Simulation summary

crystal & symmetry & case & functional & remark & result \\
\hline
Sc$_{2}$NiCu$_{2}$ & I4/mmm & - & vdW-DF3-opt2 & - & computed band gap E$_{g}$ 0.0 eV \\
Mn3N2 & I4/mmm & +2% biaxial strain in the (001) plane & DFT-HSE06 & not the ground state & magnetization M 1.9 μ_B/atom \\